First-principles data

When the reaction Mo(NtBu)2(NMe2)2 → Mo(NtBu)2(NMe2)* + NMe2* (Mo(NtBu)2(NMe2)2 = bis(tert-butylimido)bis(dimethylamido)molybdenum) at a full inhibitor layer of trimethoxy(propyl)silane (bound by Si(nPr)(OMe)3 → SiC5H13O2* + CH2O* + ½ H2; 2.0 per nm²) on bare W(110) (1.48 nm² cell, gas at 10 Pa) is calculated with transition-state theory on optB88-vdW//r2SCAN+rVV10 (remark: not checked against measurements; a product has no bond to the surface, and might desorb; the inhibitors move aside, over an unknown barrier; with estimated vibrations), the log10 of the reverse rate constant in s⁻¹ (250 °C) is -3.5.